DFT results

crystal & space group & theory & electronic DOS in a window of about ±0.2 eV centered on the Fermi energy [states/eV per atom] & Voigt–Reuss–Hill shear modulus [GPa] & E$_{VRH}$ [GPa] & elastic modulus C$_{11}$ [GPa] & elastic modulus C$_{12}$ [GPa] & elastic modulus C$_{13}$ [GPa] \\
\hline
YTiGe & P4/nmm & GGA-PBEsol & 1.071 & 50.98 & 129.5 & 144.4 & 85.95 & 55.02 \\